Simulation summary

We ran r²SCAN on the recoil ejection of InCl from the surface of rearranged form of amorphous InGaZnO4 with OH, then modified (added HCl: 0.9 per nm²) (kick along the outward normal to the group InCl as a whole, which has 5 In-O bonds to the surface and whose In lies 1.94 Å below the highest atom, 1.16 nm² cell at 0 K) (remark: a learned potential made the glass; on a coarse k-mesh that may miss the band edges) and found that its calculated energy gap of the slab prior to the recoil event is 2.09 eV.

We ran r2SCAN+rVV10 on a Bi2 Se3(0001) slab (space group R-3m) (tetradymite structure, 19.6 Å-thick slab, relaxed in a 1×1 surface cell, cut between atomic planes 2.80 Å apart, Se-terminated on both faces) (remark: on a k-mesh that may miss the band edges) and found that its calculated slab E_g (incl. surface states) is 0.80 eV.

When a Ga2 O3(101) slab (space group C2/m) (β-gallia-type structure, axes b < c < a, β = 104°, 16.4 Å slab, relaxed in the 1×1 cell, a corrugated cut whose sides interlock by 1.27 Å, with Ga outermost on both sides) is calculated with r²SCAN (remark: may depend on the slab's thickness; the clean faces are a reconstruction, which may need heat to form; on a k-mesh that may miss the band edges), the calculated slab E_g (incl. surface states) is 1.49 eV.

When the recoil ejection of SiBr3 from the surface of initially clean Si(100)-p(2×2) (asymmetric dimers) with 8.5 Br/nm² added (center-of-mass impulse on SiBr3 along the outward normal, with its Si atom 1.48 Å below the highest atom and 1 Si-Si bond to the substrate, cell area 1.18 nm², T = 0 K) is calculated with r²SCAN (remark: on a coarse k-mesh that may miss the band edges), the calculated energy gap of the slab prior to the recoil event is 1.02 eV.

We ran r²SCAN on cleavage along a (10-10) plane decorated with Ni interstitials in Al1 N1 (space group P63mc) (wurtzite, 1.62 Ni atoms/nm² (1 per 4 primitive surface cells), charge-neutral supercell, cleaved across an interlayer spacing of 1.79 Å, both faces terminated by Al and N, Ni at the relaxed surface after cleavage) (remark: may depend on the slab's thickness; on a k-mesh that may miss the band edges) and found that its calculated slab E_g (incl. surface states) is 1.03 eV.